Simulation summary

When an In atom (neighbours O at 2.02, 2.11, 2.20, 2.26 and 2.28 Å; nearest metal Zn at 2.96 Å; 2.24 Å from the defect) at an O vacancy with one H 2.1 Å away (charge 0; as H on metal; the missing O was bonded to 1 In, 1 Ga and 2 Zn; the metals nearest to the vacant site are Zn at 1.6 Å, Zn at 1.9 Å, In at 2.2 Å, Ga at 3.0 Å and Ga at 3.5 Å) in amorphous mixed oxide of indium, gallium and zinc in the atomic proportions 1:1:2 is calculated with r2SCAN meta-GGA (remark: not checked against measurements; a learned potential made the glass; it may ionize in a larger cell; this method's Ga and In couplings were 30 to 70% too small in two measured radicals; the isotropic part lacks core polarization; this form is never the stable one in HSE06), the ¹¹⁵In isotropic hyperfine coupling constant is 206 MHz, the A_min(¹¹⁵In) (hyperfine principal value of smallest magnitude) is 188 MHz, the ¹¹⁵In hyperfine coupling tensor principal component (intermediate in magnitude) is 193 MHz and the ¹¹⁵In hyperfine interaction along the principal axis of strongest coupling is 237 MHz. When a Zn atom (bonded to 5 O at 1.91 to 2.43 Å) in a-InGaZnO4 cooled at a rate of 3 × 10¹² K/s (defect-free quenched configuration #6) is calculated with r2SCAN with semicore states (remark: such values missed their lab check; a learned potential made the glass), the ⁶⁷Zn NMR quadrupolar coupling parameter C_Q is -34.0 MHz. When the reaction Sn-O + NH3 → Sn-NH2 + H-O of one molecule with one Sn-O bond in amorphous phase of SnO2 (local geometry of one bond selected for a low transition state: length 2.05 Å, Sn–O–Sn angles involving it 106° and 126°, 5 O nearest neighbours at the attacked Sn, 3 Sn at the leaving O) is calculated with r2SCAN+rVV10 (remark: a learned potential made the glass; other bonds change too), the zero-point contribution to the precursor-state energy (referenced to the gas-phase molecule and pristine glass) is 0.18 eV. We ran r2SCAN+rVV10 on rev-vdW-DF2 geometries on an ordered monolayer of the phosphonic acid C18H39O3P (R-PO(OH)2 → RPO3* + H2, R = octadecyl) on clean Rh(111) single-crystal surface (surface density 3.22 molecules per nm², 1 in each cell) (remark: this kind of calculation missed its lab check; such changes were mostly too negative) and found that its ΔΦ is -0.66 eV. When an extra Zn atom in amorphous La2O3 (charge +1, Fermi level at mid-gap, mean over cells' lowest sites) is calculated with DD-PBE0 on r2SCAN geometries (remark: not checked against measurements; a learned potential made the glass; charge or spin leaves the guest in some cells; the glass settled further in some cells), the formation energy with μ_Zn set to the energy of an isolated Zn atom is -0.67 eV. When substitutional carbon on the cadmium site (C_Cd) in sphalerite-type CdTe is calculated with DD-RSH-CAM (remark: spin-orbit coupling matters here, and is left out), the (2+/1+) double donor level above the valence band is 0.55 eV, the (2+/1+) double donor level below the conduction band is 1.41 eV, the (1+/0) donor level above the valence band is 0.79 eV and the (1+/0) donor level below the conduction band is 1.17 eV. We ran r2SCAN+rVV10 on the band of the torsion of OH bonded to Si (one mode per cell) at the reacting site before the step O-H* + SiMe3(NEt2) → O-SiMe2(NEt2)* + CH4 on amorphous SiO2 with a surface OH density of 4.1 nm⁻² (in-plane cell area of 1.5 nm²) (remark: such values missed their lab check in r2SCAN+rVV10; one small patch, and a learned potential made the glass; less sure, as it couples to atoms that were held) and found that its harm. freq. is 504 cm^-1 and its harmonic wavenumber after deuteration (H → D) is 365 cm^-1. We ran HSE06 hybrid DFT on hydrogen at an interstitial site next to a phosphorus vacancy defect (H_i–Vac_P) in zinc-blende GaP (charge +1, spin 1/2, about Cs symmetry, nucleus: Ga with 3 P at 2.34 to 2.37 Å, with the most spin) (remark: this charge is never the stable one) and found that its integrated spin magnetization in the atom's Voronoi volume is 0.331 electrons, its spin-up minus spin-down s occupation in the atom's PAW sphere is 0.077 electrons, its p-orbital spin population in the atom's PAW sphere is 0.173 electrons and its d-projected spin magnetization within the atom's PAW sphere is 0.001 electrons. When La on Al's site in Al8SbAs7 (space group F-43m) (an ordered alloy, on the 16e site with 4 As neighbours at a mean 2.48 Å) is calculated with DD-RSH-CAM, the minimum La–As interatomic distance in charge state 0 is 2.82 Å and the Δr(La) from the lattice site, q = 0 is 0.81 Å. We ran r2SCAN meta-GGA on ZnS (space group F-43m) (under [100] uniaxial tensile stress) and found that its energy relative to the unstrained structure at 15% tensile strain is 93.2 meV atom⁻¹, its energy relative to the unstrained structure at 17.5% tensile strain is 128.1 meV atom⁻¹, its energy relative to the unstrained structure at 20% tensile strain is 168.7 meV atom⁻¹, its energy relative to the unstrained structure at 22.5% tensile strain is 214.7 meV atom⁻¹, its energy relative to the unstrained structure at 25% tensile strain is 266.1 meV atom⁻¹ and its energy relative to the unstrained structure at 27.5% tensile strain is 322.7 meV atom⁻¹. We ran LAK on r2SCAN geometries on a Ga atom (bonded to 4 O; 3.31 Å from the defect) at an O vacancy holding one H (charge -1; as H on metal; the missing O was bonded to 1 In and 2 Zn; nearest metals Zn at 1.8 Å, In at 1.9 Å, Zn at 1.9 Å, In at 3.1 Å and Ga at 3.5 Å) in amorphous mixed oxide of indium, gallium and zinc in the atomic proportions 3:1:2 (remark: such values missed their lab check; a learned potential made the glass; it may ionize in a larger cell; metals trap two of the electrons, and in HSE06 such forms are almost never as stable as charge +1) and found that its ⁷¹Ga QCC (C_Q) is 18.9 MHz. We ran LAK on r2SCAN geometries on a Ga atom (bonded to 4 O at 1.81 to 1.90 Å) in amorphous Ga-Zn oxide (Ga:Zn = 5:1) (defect-free, quenched sample 8) (remark: such values missed their lab check; a learned potential made the glass) and found that its ⁷¹Ga QCC (C_Q) is -17.8 MHz. We ran ωB97M-V/C-PCM//B3LYP-D4 on the aqueous cleavage of the Si-O bond of SiF2-O in the ring SiF2O(SiH2O)2 (a cluster model of strained SiO2) by H3PO4 (3 further explicit waters, etchant at 1 mol/L, associative path) (remark: this method missed its lab check) and found that its Gibbs energy change from the separated reactants to the first intermediate (adduct) at 25 °C is 33.3 kJ/mol. When the reaction of [Hf(OH)4(H2O)2] with C6H15NO3 in water to give [Hf(C6H12NO3)(OH)(H2O)2] and 3 H2O (ligand, in any protonation state: triethanolamine) is calculated with ωB97M-V/SMD//B3LYP-D4 with 12 explicit outer waters (remark: not checked against measurements, and ωB97M-V/SMD's mean absolute error on binding constants is 2.5 log units), the log K at 25 °C is 8.5 and the ΔrG⦵(25 °C) is -48.5 kJ/mol. When Ca on Ti's site in Ti2N (space group P42/mnm) is calculated with r2SCAN meta-GGA (remark: not checked against measurements), the defect formation energy of dissolved Ca, chemical potentials fixed by bulk Ca and bulk Ti is 3.04 eV. We ran PBEsol on rescaled r2SCAN geometries on the Cu-F pair (Cu on Mo's site and F off-centre on a vacant Mo site) in Mo (space group Im-3m) (108-site supercell, 3.72 Å apart, on lattice sites 4.46 Å apart, sharing 3 host neighbours, F beside 5 Mo) (remark: the same calculation in r2SCAN missed its lab check on indium's pairs in Cu and Ag; may include binding to the vacancy beside F; the interaction reaches far, so further shells and periodic images may matter) and found that its Eb (positive if bound) is 0.082 eV. When a single Cr atom adsorbed on Au(111) is calculated with r2SCAN+rVV10, the d_min(adatom–Au) at the saddle point of the lowest-energy hopping path is 2.59 Å, the vertical distance above the clean surface's outermost atom at the saddle of the minimum-barrier hop is 1.95 Å, the net atomic charge from Bader analysis at the saddle of the easiest hop is 0.76 e and the magnitude of the adatom's Hirshfeld spin moment at the transition state of the lowest-barrier hop is 4.53 μ_B. When silicon diffusion by exchange with a vacancy in W (space group Pm-3n) (W-site substitutional–vacancy pair, vacancy also on the W site) is calculated with r2SCAN meta-GGA, the Bader atomic charge of silicon in the transition-state configuration is -0.44 e, the local magnetic moment on Si in the transition state is 0 μ_B, the relaxation volume at the saddle point is -9.5 Å³ and the d_min(Si-W) at the TS is 2.49 Å. When an extra Nb atom in amorphous Ta50N32O18 (relaxed from the largest voids, mean over sites) is calculated with PBEsol on r2SCAN geometries (remark: the same calculation in r2SCAN missed its lab check; a learned potential made the glass; the glass settled further at some sites; single hops understate the barrier to diffusion), the lowest hopping barrier (single jump) is 0.96 eV and the saddle-point solution energy of the lowest-barrier hop vs. bulk Nb is 1.07 eV. When one H2O molecule in amorphous phase of La2Si2O7 is calculated with r2SCAN+rVV10 (remark: not checked against measurements; a learned potential made the glass; for the intact gas, which may also react with the glass; in some cells what the saddle joins is unconfirmed, or the barrier is only a lower bound for its path, or a lower path may be missing, or counted from a lower form of the glass, or a lower site may be missing, or the energy may include a settling of the glass), the median Ea for diffusion (highest transition state on the easiest route through the glass vs. the most stable site, n = 5 cells) is 1.87 eV and the ZPE-corrected diffusion barrier (highest point on the lowest-barrier path through the glass, relative to the most stable site, median of 5 cells) is 1.86 eV. When C on Si's site with added F near the interface of nitrided SiO2 on the polar faces of 4H-SiC (d = 3.2 Å into 4H-SiC, interface 1, 4H-SiC (0001) (Si face)/nitrided SiO2) is calculated with HISS (remark: one site in one model; the passivant doesn't stay bonded at the defect; the same calculation in HSE06 missed its lab check), the Et − Ev (+1/0), 4H-SiC is 1.13 eV. When a layer of atomically adsorbed Si on θ-CuAl2(101) terminated by both Al and Cu (in-plane cell area 1.41 nm²) is calculated with rev-vdW-DF2 (remark: not checked against measurements; lies above a mixture of thinner and denser layers in rev-vdW-DF2), the E_f per adsorbate at 10.7 nm⁻² (average, referenced to SiH4(g) and H2(g)) is -0.05 eV. When the reaction RuO(cymene)* → Ru(cymene)* + O* on Ru(10-15) precovered with 8.9 O per nm² (1.69 nm² cell, cymene: p-cymene) is calculated with optB88-vdW//rev-vdW-DF2 (remark: the same calculation in rev-vdW-DF2 missed its lab check on clean surfaces' barriers; the layer has a lower arrangement that the search missed; the search may have missed a lower arrangement of the layer; the clean surface was searched harder than the layer; it binds differently on the clean surface; the clean surface's cell may differ in width), the difference in gas-referenced transition-state energy between the covered and clean surfaces (covered − clean) is 1.01 eV. When the reaction cyclo[CH2CH2CH2CH2CHCH]* → cyclo[CH2CH2CH2CHCHCH]* + H* on Mo/Si-terminated tetragonal MoSi2(110) is calculated with r2SCAN+rVV10//rev-vdW-DF2 (remark: the same calculation in rev-vdW-DF2 missed its lab check), the Ea from the adsorbed reactant is 0.86 eV and the transition-state energy referenced to the vapour-phase reactant is -0.66 eV.